Calculated properties

ωB97X-D3(BJ) predicts that the transition state for the protolysis reaction RhF6 + HN(CH3)2 → Rh(N(CH3)2)F5 + HF in the gas phase (2S+1 = 4) has a breaking Rh–F bond length of 2.74 Å, a Mayer bond order (MBO) of the Rh–F bond being broken of 0.16, a breaking H–N bond length of 1.58 Å, a Mayer bond order (MBO) of the H–N bond being broken of 0.12, a distance between the Rh and N atoms of the bond being made of 2.76 Å and a Mayer bond order (MBO) of the Rh–N bond being formed of 0.19.